YZrGe (P4/nmm, no. 129) / PET-OMat-S (machine-learned potential) / energy of formation: -0.73 eV per atom
Rh2CuSn (P4/mmm) / DFT-r2SCAN / energy of formation: -0.27 eV per atom
CdHg<sub>2</sub>Zn<sub>2</sub>Te<sub>5</sub> (R3m, no. 160) / SevenNet-0 (machine-learned potential) / energy of formation: -0.36 eV per atom
CaInF<sub>6</sub> (Fm-3m, no. 225) / PET-MAD-S 1.6 (machine-learned potential) / energy of formation: -2.86 eV per atom
beta-Y<sub>2</sub>NCl<sub>3</sub> / DFT-r2SCAN / energy of formation: -2.47 eV per atom
Zr<sub>8</sub>MgAl (P4/m, no. 83) / DFT (LDA) (remark: doubtful: it includes the strain energy of another functional's geometry) / energy of formation: -0.07 eV per atom
Cs<sub>2</sub>TaSCl<sub>5</sub> (I4mm, no. 107) / DFT-r2SCAN / energy of formation: -1.92 eV per atom
B4AsP3 (Cm) / RPA@r²SCAN / energy of formation: -0.40 eV per atom
NaLiZrF6 (P312) / RPA@r²SCAN / energy of formation: -3.55 eV per atom
Au<sub>2</sub>SbCuIn<sub>2</sub> (P-4m2, no. 115) / r²SCAN+SOC / energy of formation: -0.07 eV per atom
TlTaF<sub>6</sub> (Fm-3m, no. 225) / SCAN (remark: doubtful: it includes the strain energy of another functional's geometry) / energy of formation: -3.10 eV per atom
NaCl-type MgSe / DFT-r2SCAN / energy of formation: -1.46 eV per atom [measured: formation enthalpy = -272 kJ/mol (NaCl type (B1), 298 K)]
ZnTiN<sub>2</sub> (I-42d, no. 122) / DFT-PBEsol / energy of formation: -0.96 eV per atom
Ti<sub>3</sub>NbPdPt (I4/mmm, no. 139) / DFT-PBEsol / energy of formation: -0.52 eV per atom
V<sub>6</sub>RhNi (Pm-3, no. 200) / PET-OMat-S (machine-learned potential) / energy of formation: -0.23 eV per atom
Tl<sub>2</sub>SBr<sub>5</sub>Cl (I4mm, no. 107) / DFT-r2SCAN / energy of formation: -0.59 eV per atom
Nb<sub>3</sub>GaC<sub>2</sub> (P6<sub>3</sub>/mmc, no. 194) / SOGGA11 / energy of formation: -0.79 eV per atom
Ag2ZnSnS4 (I-42m) / vdW-DF3-opt2 / energy of formation: -0.45 eV per atom
ScAgCd<sub>2</sub> (Fm-3m, no. 225) / DFT-r2SCAN / energy of formation: -0.22 eV per atom
NbSiAs (P4/nmm, no. 129) / DFT-HSE06 / energy of formation: -0.72 eV per atom
Sr2CaO2ClBr (I4mm) / DFT-r2SCAN / energy of formation: -2.85 eV per atom
La<sub>2</sub>CuAuZn<sub>4</sub>Ge<sub>2</sub> (Amm2, no. 38) / DFT-HSE06 / energy of formation: -0.58 eV per atom
MoRh (P2<sub>1</sub>/m, no. 11) / DFT-HSE06 (remark: doubtful: it includes the strain energy of another functional's geometry) / energy of formation: -0.22 eV per atom
MgPdTe (F-43m, no. 216) / PET-OMat-S (machine-learned potential) / energy of formation: -0.69 eV per atom
ZnCdCl<sub>4</sub> (P222<sub>1</sub>, no. 17) / r²SCAN+D3(BJ)-ATM (remark: doubtful: it includes the strain energy of another functional's geometry) / energy of formation: -1.36 eV per atom
Cd<sub>3</sub>ZnS<sub>3</sub>Te (P3m1, no. 156) / DFT (LDA) (remark: doubtful: it includes the strain energy of another functional's geometry) / energy of formation: -0.55 eV per atom
D019 TiAl<sub>3</sub> / vdW-DF (remark: doubtful: it includes the strain energy of another functional's geometry) / energy of formation: -0.31 eV per atom [measured: TiAl3 (I4/mmm): formation enthalpy = -142.26 kJ/mol, or -0.36861 eV/atom (298 K)]
Mg4GeS2O3 (Cm) / LAK (remark: doubtful: it includes the strain energy of another functional's geometry) / energy of formation: -1.88 eV per atom
Mg<sub>2</sub>Pd<sub>2</sub>Al (Immm, no. 71) / vdW-DF-C09 (remark: doubtful: it includes the strain energy of another functional's geometry) / energy of formation: -0.61 eV per atom
Sr<sub>2</sub>CaPbS<sub>4</sub> (P2/m, no. 10) / DFT-r2SCAN / energy of formation: -2.02 eV per atom
Ge3Sn3Se2Te4 (C2/m) / optB86b-vdW (remark: doubtful: it includes the strain energy of another functional's geometry) / energy of formation: -0.23 eV per atom
HgIn4Sb4S (R3m) / DFT-HSE06 / energy of formation: -0.23 eV per atom